DFT results

r2SCAN+rVV10 gives 2H-MoS2 (P63/mmc) with N on 2.08% of the S sites (7.7×10²⁰ cm⁻³) (bulk layered crystal, periodic array of neutral dopants, at the undoped r2SCAN+rVV10 lattice, site symmetry 3m) (remark: not checked against measurements) an average N nearest-neighbor distance of 2.008 Å, an off-site displacement of the nitrogen atom of 0.57 Å and a mean radius R<sub>1</sub> of the replaced atom's first coordination shell in the dopant-free host of 2.405 Å.